First-principles data

DFT-LDA predicts that monoclinic ordered Si$_{0.5}$Ge$_{2.5}$C$_2$ (Cm) has a DOS near E$_F$ (about ±0.4 eV) of 0.089 states/eV per atom and a ΔH$_{mix}$ relative to Ge$_3$C$_2$ (Imm2) and Si$_3$C$_2$ (Imm2) of -27.49 meV per atom.